Calculated properties

[r2SCAN + transition-state theory] oxygen vacancy (V_O) in amorphous indium gallium zinc oxide with In:Ga:Zn = 5:1:3, 168-atom sample no. 1 (remark: a learned potential made the glass; not checked against measurements; a lower path may be missing): activation energy of diffusion for the defect in the +2 charge state, 100–400 °C = 1.24 eV, log D_0 (base 10, D_0 in cm²/s) from the Arrhenius relation D = D_0 exp(-E_a/kT), q = +2, 100 to 400 °C = -2.9
[LAK + defect scattering theory] zirconium trialuminide (I4/mmm), chlorine incorporated on the aluminum sublattice, Wyckoff position 4e (Al), D0_23 phase (remark: not checked against measurements): orientationally averaged specific residual resistivity (dilute limit) = 23.5 μΩ cm per at.%
[r2SCAN+rVV10] amorphous SiO2 with 4.1 OH/nm², reaction CF3C2H4SH → C3H4F3S* + H* (by S-H scission, opening one of the surface's Si-O bonds), 1.45 nm² cell (remark: one patch of a glass that a learned potential made; the slab has a lower form): d_TS(H–O) of the bond formed in the reaction = 1.21 Å, d_TS(S–Si) of the bond formed in the reaction = 2.47 Å, d_TS(S–H) of the bond cleaved in the reaction = 1.63 Å, d_TS(O–Si) of the bond cleaved in the reaction = 1.81 Å, lower bound on ν_imag of the transition state = 958 cm-1
[DFT (PBEsol)] orthorhombic Pca2₁ HfO2, (111) film at +2% biaxial strain, uniform polarization reversal with the polar and spacer layers swapping roles (remark: the same calculation in r2SCAN+rVV10 missed its lab check; real films switch at far lower fields): intrinsic coercive field for forward switching, from the steepest slope of the energy path = 14.1 MV/cm, intrinsic coercive field from the maximum slope of the switching path, backward = 14.2 MV/cm
[RPBE ΔSCF on r2SCAN+rVV10 geometries] bare cubic TaN(100), distorted, O atom (in OH; bonded to H, and to Ta of the surface; donating an H bond to O; one of 2 alike) of reacted H2O2 (split into 2 × OH (on Ta)), coverage 0.65 per nm² (remark: its lab check passed, but had no case like this; the thin slab distorts; the surface is metastable, as it has a lower form; the slab is probably too thin, so it may be 0.4 eV off; other products may be lower): E_B(O 1s) (E_F = 0, calibrated to one experimental line) = 530.96 eV
[r2SCAN meta-GGA] boron-doped wurtzite AlN (8.33% of cation sites), (0001) film at +1% biaxial strain, one quasi-random Al44B4N48 cell, single domain (remark: not checked against measurements): e33 = 1.57 C/m², e31 = -0.45 C/m², e15 = -0.13 C/m², substrate-clamped piezoelectric coefficient (e31,f) = -0.92 C/m²
[HSE06 on r2SCAN geometries] ZnO (hexagonal, P63mc) with 2.78% B occupancy on the Zn site (1.2×10²¹ cm⁻³), periodic array of neutral dopants, at the undoped r2SCAN lattice, no spin-orbit coupling (remark: this method missed its lab check): electron optical mass parallel to c for the rigid-band host at equal carrier concentration = 0.435 m₀, optical mass tensor component normal to c for undoped host bands rigidly filled to the same electron density = 0.453 m₀
[rev-vdW-DF2//r2SCAN+rVV10] hydroxylated α-Al2O3(0001) with 15.3 bridging OH/nm², reaction O-AlMe2* + H2O2 → O-AlMe(OMe)* + H2O (oxidant's insertion; following O-H* + AlMe3 → O-AlMe2* + CH4; the grafted Al is bonded to one O and one OH of the surface), 1.37 nm² cell (remark: not checked against measurements): E_ads before reaction (negative = bound) = -0.70 eV, net reaction energy including product desorption, from separated reactants to separated products = -3.87 eV, energy of reaction from isolated reactants to isolated products, at the best site identified = -4.05 eV, ΔE_rxn from the separated reactants to the adsorbed products, prior to desorption = -4.59 eV, ΔE_des of the gaseous product = 0.72 eV
[transition-state theory on r2SCAN+rVV10] amorphous phosphosilicate with a 1:8 phosphorus-to-silicon atom ratio (represented by Si32P4O74), reaction Si-O + HBr → Si-Br + H-O of one molecule with one Si-O bond, at one 1.61 Å bond picked as typical, with the attacked Si bonded to 4 O, and the leaving O to 2 Si at an angle of 162° to the bond (remark: not checked against measurements; the glass is a bond-switching model; the attacked bond doesn't fully break; no tunnelling or back reaction): log10 prefactor (s⁻¹, incl. ZPE term, 25 °C) = 11.0, intrinsic rate constant at 400 °C with the molecule in place at the bond (log10 of the value in s⁻¹) = -4.0, log10 of the rate in s⁻¹, normalized per bond, at the equilibrium gas loading for 1 bar and 400 °C = -8.6, log10 prefactor (s⁻¹, incl. ZPE term, 400 °C) = 11.7, intrinsic rate constant at 900 °C with the molecule in place at the bond (log10 of the value in s⁻¹) = 2.9, log10 of the rate in s⁻¹, normalized per bond, at the equilibrium gas loading for 1 bar and 900 °C = -2.5
[ωB97X-D3(BJ)] gaseous HNC, name: hydrogen isocyanide: harmonic vibrational frequency of mode 1 of 4 (ascending order) = 487 cm-1, harmonic vibrational frequency of mode 2 of 4 (ascending order) = 487 cm-1, harmonic vibrational frequency of mode 3 of 4 (ascending order) = 2140 cm-1, harmonic vibrational frequency of mode 4 of 4 (ascending order) = 3833 cm-1
[harmonic transition-state theory on RPBE//rev-vdW-DF2] the reaction SiH2Cl* → SiH2* + Cl* on Si-terminated CoSi2(111): log10(k_f/s⁻¹) at 200 °C = 9.1, log10(k_f/s⁻¹) at 300 °C = 9.6, log10(k_f/s⁻¹) at 400 °C = 10.0, log10 of the site-normalized backward rate constant in s⁻¹ at unit coverages, 300 °C = 10.7
[harmonic transition-state theory on RPBE//rev-vdW-DF2] the reaction CCHCHCHC* → CHCHC* + CHC* on Si-terminated NiSi2(111) (remark: the surface itself rearranges; a lower minimum than the products' lies just after the saddle): log10 of the site-normalized backward rate constant in s⁻¹ at unit coverages, 300 °C = 3.7
[HSE06 on r2SCAN+rVV10 geometries] zinc blende GaN co-doped with 8.33% Zn and 4.17% Ta on the cation sites, stress-free, one quasi-random Ga42Zn4Ta2N48 cell (remark: this method missed its lab check): calculated bandgap (counting any defect levels) = 2.19 eV
[HSE06 (relaxed in HSE06)] an interstitial H2 molecule in amorphous In-Zn oxide (In:Zn = 1:5), mean over sites beside voids, Fermi level at the conduction band minimum, against H2 gas (remark: a learned potential made the glass; not checked against measurements): energy of formation at charge 0 with H2 remaining intact = 0.54 eV
[a collision-limit estimate on r2SCAN-D4//PBE0-D3(BJ)] gas-phase reaction Ti(NMe2)2(OH)2 → Ti(NMe2)(OH)2 + NMe2 (remark: not checked against measurements): log10 of an upper bound on the high-pressure rate constant in s⁻¹ at 200 °C = -13.6, log10 of an upper bound on the high-pressure rate constant in s⁻¹ at 300 °C = -7.9, log10 of an upper bound on the high-pressure rate constant in s⁻¹ at 400 °C = -3.8
[LAK on r2SCAN geometries] amorphous InGaZnO4, Ga atom (neighbours O at 1.83, 1.86, 1.87 and 2.16 Å; nearest metal Zn at 2.70 Å; 1.83 Å from the defect) at an O vacancy (charge +1; the missing O was bonded to 1 Ga and 2 Zn; nearest metals Zn at 1.8 Å, Ga at 1.8 Å, Zn at 2.3 Å, Zn at 2.6 Å and Zn at 3.2 Å) (remark: a learned potential made the glass; it may ionize in a larger cell; this form is never the stable one in HSE06): spin-up minus spin-down s-electron count in the atomic PAW sphere = 0.038 electrons, p contribution to the atom's net spin in its projector augmented-wave (PAW) sphere = 0.047 electrons, spin-up minus spin-down d occupation in the atom's PAW sphere = 0.011 electrons
[r2SCAN ΔSCF on r2SCAN+rVV10 geometries] (0001) face of AlN with three quarters of its outermost aluminum atoms bound to NH2 and the remainder to NH3, surface N atom (bonded to 2 H and Al, and to Zr of the adsorbate; accepting an H bond from N, donating an H bond to Cl, donating an H bond to N; level with the adsorbate-free surface's top heavy atom; one of 3 alike) beside intact adsorbed ZrCl4, coverage 1.00 per nm² (remark: its lab check passed, but had no case like this; the slab has an unscreened polarization field; the slab's own field lowers the top's lines by roughly 0.55 eV against the substrate's): E_B(N 1s) (adsorbate-free surface E_vac = 0, calibrated to one experimental line) = 401.50 eV, N 1s chemical shift referenced to the substrate's own N 1s line = 0.80 eV, initial-state term of ΔE_B(N 1s) relative to the substrate line = 0.13 eV
[DLPNO-CCSD(T)/CBS//B3LYP-D4 plus ωB97M-V/SMD solvation] the aqueous reaction H2O + SiH(GeH3)3 → Si(OH)(GeH3)3 + H2, undissociated molecules at 1 mol/L in pure water, no explicit solvent (remark: checked against only a few measurements): reaction Gibbs energy Δ_rG at 25 °C = -37.6 kJ mol⁻¹
[HSE06 hybrid DFT] F_S defect in a free-standing 2H-MoS2 monolayer (remark: the spin is unsure; such sites, shapes and spins missed their lab check): total spin magnetisation (q = -1) = 2 μB
[PBEsol on r2SCAN geometries] gallium mononitride (F-43m, cubic), Sn_N at the (111) intrinsic stacking fault, charge -1 (remark: not checked against measurements): dopant segregation energy at the site closest to the fault plane, taken from the side of the polar fault with the lower dopant energy, negative values meaning segregation is favored = 0.197 eV, dopant segregation energy at the most favorable site near the fault, taken from the side of the polar fault with the lower dopant energy, negative values meaning segregation is favored = 0.088 eV
[B2GP-PLYP-D3(BJ)//ωB97X-D3(BJ)] the gas-phase dissociative ionization e⁻ + MoCl2(CO) → MoCl(CO) + Cl⁺ + 2 e⁻ (remark: not checked against measurements; a ground state's spin is unsure): thermodynamic energy threshold E_thr at 0 K = 16.44 eV
[B2GP-PLYP-D3(BJ)//ωB97X-D3(BJ)] gas-phase dissociative electron attachment e⁻ + Al(CH2tBu)Cl2 → AlCl2⁻ + CH2tBu (remark: not checked against measurements): thermodynamic energy threshold E_thr at 0 K = 1.14 eV
[LC-ωPBE-D3(BJ)/SMD//B3LYP-D4] aqueous-phase scission of the silicon–nitrogen bond in Si(NH2)3-N(CH3)2 (a molecular model for SiCN) by H3PO4, 3 further explicit waters, etchant at 1 mol/L, associative path (remark: this method missed its lab check; probably overstates the barrier, as another protonated group would leave first; ωB97M-V's Si-N barriers are far below those from measured etch rates): maximum Gibbs energy rise from the reactants or any minimum to a later transition state at 25 °C = 52.3 kJ mol⁻¹, log10 of the pseudo-first-order Eyring rate constant per bond in s⁻¹ at 25 °C and 1 mol/L etchant = 3.6
[HISS] vacant O site near the boundary between non-crystalline HfO2 and non-crystalline InGaZn4O7, 1.0 Å into the amorphous HfO2 from interface 1 (remark: one site in one model; shallow levels aren't counted; the defect moves or rebonds away from this site; a lower structure may be missing): most stable charge state over the full E_F range of the a-InGaZn4O7 bandgap = 2 e